First-principles data

Calculations on an O atom (bonded to 1 In, 1 Ga and 1 Zn; 2.84 Å from the defect) at interstitial H (charge -1; as H on metal; nearest metals Zn at 1.7 Å, Zn at 1.9 Å, In at 2.2 Å, Ga at 2.7 Å and Ga at 3.1 Å) in amorphous InGaZnO4 (cooled at 3 K/ps) with LAK on r2SCAN geometries (remark: such values missed their lab check; a learned potential made the glass; usually not the lowest form at this charge; includes a lasting rearrangement of the glass) yield a ¹⁷O C_Q of 4.41 MHz.